Simulation summary

[GGA-PBEsol] α-cristobalite SiO2(101) with 4.9 single silanols per nm², band of the bend of OH bonded to Si (mixed with the Si-O stretch of OH bonded to Si; the 2nd highest in wavenumber of 3 such; one mode per cell) at the reacting site before the step Zr-O-H* + HfCl4 → Zr-O-HfCl3* + HCl (earlier: ZrCl4 binds at O-H and loses Cl as HCl, then H2O replaces the grafted group's Cl with OH, releasing HCl (three times)), 1.6 nm² cell (remark: such values missed their lab check in r2SCAN+rVV10): harmonic vibrational wavenumber ν̃ = 992 cm^-1